DFT (PBEsol) predicts that In3Te4 in Fd-3m has a lattice constant a of 12.35 Å, a density of 6.036 g/cm³ and a mean distance to the nearest neighbour of 2.884 Å. DFT (PBE) predicts that ordered CdS0.75Se0.25 in Amm2 (+1.5% uniaxial strain along [010]) has a lattice constant a of 4.244 Å, a lattice constant b of 8.611 Å, a lattice constant c of 11.87 Å, a density of 4.785 g/cm³, a mean distance to the nearest neighbour of 2.587 Å and a shortest distance from Cd to its first shell of neighbours of 2.571 Å. r2SCAN meta-GGA predicts that Na2TaNbO6 in R3 (-1% biaxial strain in the (0001) plane) has a lattice constant a of 5.426 Å, a lattice constant c of 13.80 Å, a density of 5.886 g/cm³, a mean distance to the nearest neighbour of 1.995 Å, a shortest distance from Na to its first shell of neighbours of 2.339 Å and a longest distance from Na to its first shell of neighbours of 2.528 Å. DFT (PBEsol) predicts that PbLi2GeS4 in I-4 (-2% biaxial strain in the (001) plane) has a lattice constant a of 5.644 Å, a lattice constant c of 11.75 Å, a density of 3.743 g/cm³, a mean distance to the nearest neighbour of 2.364 Å, a shortest distance from Li to its first shell of neighbours of 2.434 Å and a longest distance from Li to its first shell of neighbours of 2.516 Å. As measured, unstrained PbLi2GeS4 (tetragonal, I-42m) has a density of 4.244 g/cm³ (173 K, calculated from X-ray cell).